Calculated properties

## the gas-phase reaction La(NHMe)3 → La(NHMe)2 + NHMe
PBE0-D3(BJ) results
remark: not checked against measurements
bond dissociation enthalpy (BDE) at 298 K: 343.2 kJ/mol
entropy change of the reaction at 298 K and 1 bar: 179 J/(mol K)

## gas-phase reaction TaFCl4 → TaFCl3 + Cl
r²SCAN-D4//PBE0-D3(BJ) results
bond dissociation enthalpy (BDE) at 298 K: 384.6 kJ/mol

## gas-phase reaction InCl3(thf) → InCl3 + THF, thf: tetrahydrofuran
PBE0-D3(BJ) results
remark: this method missed its lab check
bond dissociation enthalpy (BDE) at 298 K: 104.1 kJ/mol
entropy change of the reaction at 298 K and 1 bar: 152 J/(mol K)

## gas-phase reaction Hf(NMe2)3(NC4H8) → Hf(NMe2)3 + NC4H8, NC4H8: pyrrolidino
ωB97M-V//PBE0-D3(BJ) results
remark: not checked against measurements
bond dissociation enthalpy (BDE) at 298 K: 390.3 kJ/mol
ΔG_rxn at 298 K and 1 bar: 338 kJ/mol
ΔG_rxn at 500 K and 1 bar: 298 kJ/mol
ΔG_rxn at 700 K and 1 bar: 259 kJ/mol

## the gas-phase reaction InMe2(GeH3) → InMe2 + GeH3
PBE0-D3(BJ) results
remark: not checked against measurements
bond dissociation enthalpy (BDE) at 298 K: 249.7 kJ/mol
entropy change of the reaction at 298 K and 1 bar: 135 J/(mol K)

## the gas-phase reaction GeMe(OMe)3 → Ge(OMe)3 + Me
ωB97M(2)//PBE0-D3(BJ) results
bond dissociation enthalpy (BDE) at 298 K: 345.4 kJ/mol

## gas-phase reaction ScCp2(hmds) → ScCp2 + hmds, hmds: bis(trimethylsilyl)amido
PBE0-D3(BJ) results
remark: not checked against measurements
bond dissociation enthalpy (BDE) at 298 K: 400.7 kJ/mol
entropy change of the reaction at 298 K and 1 bar: 245 J/(mol K)

## the gas-phase reaction SnCl3(hfac) → SnCl3 + hfac, hfac: hexafluoroacetylacetonato
r²SCAN-D4//PBE0-D3(BJ) results
remark: not checked against measurements
bond dissociation enthalpy (BDE) at 298 K: 285.8 kJ/mol

## gas-phase reaction PbEt2 → PbEt + Et
PBE0-D3(BJ) results
bond dissociation enthalpy (BDE) at 298 K: 156.1 kJ/mol
entropy change of the reaction at 298 K and 1 bar: 181 J/(mol K)

## gas-phase reaction SiMe3(NiPr2) → SiMe3 + NiPr2
r²SCAN-D4//PBE0-D3(BJ) results
remark: not checked against measurements
bond dissociation enthalpy (BDE) at 298 K: 344.8 kJ/mol

## gas-phase reaction SiH3(OSiH3) → SiH3 + OSiH3
r²SCAN-D4//PBE0-D3(BJ) results
remark: not checked against measurements
bond dissociation enthalpy (BDE) at 298 K: 499.2 kJ/mol

## gas-phase reaction Cu(acac)(CNMe) → Cu(acac) + CNMe, CNMe: methyl isocyanide, acac: acetylacetonato
ωB97M-V//PBE0-D3(BJ) results
remark: this method missed its lab check
bond dissociation enthalpy (BDE) at 298 K: 158.8 kJ/mol
ΔG_rxn at 298 K and 1 bar: 115 kJ/mol
ΔG_rxn at 500 K and 1 bar: 83 kJ/mol
ΔG_rxn at 700 K and 1 bar: 52 kJ/mol